Simulation summary

DFT (r2SCAN) gives interstitial H in SrZrO3 (space group Pnma) (remark: may include the filling of a band) a binding energy of an extra hydrogen atom to the host lattice of -2.65 eV.